DFT results

1. tetragonal FePt (I4_1/amd, No. 141): DFT-r2SCAN real permittivity ε′ at 633 nm 0.24, ε2 at 633 nm 23
2. trigonal Ag3Al6Zn (P-3m1, No. 164): DFT-r2SCAN real permittivity ε′ at 633 nm -34, ε2 at 633 nm 26
3. La2MgS3 (P-3m1): DFT-r2SCAN real permittivity ε′ at 633 nm -3.4, ε2 at 633 nm 4.1
4. orthorhombic Ca2Ge3Zn2 (Cmcm, No. 63): DFT-r2SCAN real permittivity ε′ at 633 nm 9.2, ε2 at 633 nm 19
5. rhombohedral Ga2Mg2SrZn2 (R-3m, No. 166): DFT-r2SCAN real permittivity ε′ at 633 nm 9.8, ε2 at 633 nm 21
6. tetragonal Cu2InSc2 (P4/mbm, No. 127): DFT-r2SCAN real permittivity ε′ at 633 nm -2.2, ε2 at 633 nm 16
7. cubic Gd3OZr (Pm-3m, No. 221): DFT-r2SCAN real permittivity ε′ at 633 nm -3.0, ε2 at 633 nm 18
8. hexagonal Fe3IrTi2 (P6_3/mmc, No. 194): DFT-r2SCAN real permittivity ε′ at 633 nm -3.3, ε2 at 633 nm 28
9. Mg2Pd2Ga3 (C2/m): DFT-r2SCAN real permittivity ε′ at 633 nm -7.9, ε2 at 633 nm 21
10. tetragonal AuNiPdPt (P4mm, No. 99): DFT-r2SCAN real permittivity ε′ at 633 nm -15, ε2 at 633 nm 21
11. tetragonal FeNbNi2 (I4/mmm, No. 139): DFT-r2SCAN real permittivity ε′ at 633 nm 11, ε2 at 633 nm 28
12. rhombohedral CrMn3Nb2 (R-3m, No. 166): DFT-r2SCAN real permittivity ε′ at 633 nm 3.5, ε2 at 633 nm 31
13. tetragonal GaGe4La2Ni3 (P-4m2, No. 115): DFT-r2SCAN real permittivity ε′ at 633 nm 1.7, ε2 at 633 nm 16
14. orthorhombic NbPtTa6 (Amm2, No. 38): DFT-r2SCAN real permittivity ε′ at 633 nm -11, ε2 at 633 nm 25
15. tetragonal Mg2RhZr (I4/mmm, No. 139): DFT-r2SCAN real permittivity ε′ at 633 nm -3.1, ε2 at 633 nm 17
16. orthorhombic Ag2PtZn3 (Cmmm, No. 65): DFT-r2SCAN real permittivity ε′ at 633 nm -16, ε2 at 633 nm 4.3
17. orthorhombic C2PtTa4 (Cmcm, No. 63): DFT-r2SCAN real permittivity ε′ at 633 nm 0.13, ε2 at 633 nm 21
18. rhombohedral AlGaLa4Zn2 (R-3m, No. 166): DFT-r2SCAN real permittivity ε′ at 633 nm -2.5, ε2 at 633 nm 24
19. rhombohedral Pd7Sr3Zn2 (R-3m, No. 166): DFT-r2SCAN real permittivity ε′ at 633 nm -3.7, ε2 at 633 nm 21
20. tetragonal Pd5SY (P4/mmm, No. 123): DFT-r2SCAN real permittivity ε′ at 633 nm 1.3, ε2 at 633 nm 20
21. hexagonal Cu2GaSr (P6_3/mmc, No. 194): DFT-r2SCAN real permittivity ε′ at 633 nm -6.0, ε2 at 633 nm 7.3
22. tetragonal EuP2Ru2 (I4/mmm, No. 139): DFT-r2SCAN real permittivity ε′ at 633 nm 4.0, ε2 at 633 nm 14
23. tetragonal Ca2Ga3Rh4Sn (P-4m2, No. 115): DFT-r2SCAN real permittivity ε′ at 633 nm -6.2, ε2 at 633 nm 17
24. PrCo2Ge2 (I4/mmm): DFT-r2SCAN real permittivity ε′ at 633 nm 3.9, ε2 at 633 nm 14